According to DFT (r2SCAN), Ba2SrLa3Ca6 (I4mm, no. 107) (-1.5% biaxial strain in the (110) plane) (remark: without LO-TO splitting) has a highest zone-center phonon of 153 cm⁻¹. According to DFT (PBEsol), MgZn3S3Se (R3m, no. 160) (remark: without LO-TO splitting) has a highest zone-center phonon of 355 cm⁻¹. According to DFT (r2SCAN), CoPt3 (C2/m, no. 12) (+1.2% biaxial strain in the (001) plane) (remark: without LO-TO splitting) has a highest zone-center phonon of 203 cm⁻¹. At the r²SCAN+D3(BJ) level, In3AlS6 (Cm, no. 8) (remark: without LO-TO splitting) shows a highest zone-center phonon of 545 cm⁻¹.